Computed values

[r2SCAN+rVV10 with HSE06 band edges] cubic Laves phase PrMg₂(100)/β-BaCu₄S₃(021) Schottky contact (remark: this method failed a lab check: a barrier's change between two metals on one substrate; 4f levels left out): Schottky barrier Φn = 0.00 eV, Schottky barrier Φp = 0.86 eV
[r2SCAN+rVV10 with HSE06 band edges] tetragonal NbPd₃(101)/trigonal hafnium disulfide (0001) Schottky contact (remark: this method failed a lab check: a barrier's change between two metals on one substrate): Schottky barrier Φn = 0.30 eV, Schottky barrier Φp = 1.54 eV